Cs2Zn3Se4 (Ibam, No. 72) by r2SCAN+rVV10 → E_form -1.1 eV atom⁻¹
CsLiF2 (Fd-3m) by hybrid DFT (HSE06) → E_form -2.8 eV atom⁻¹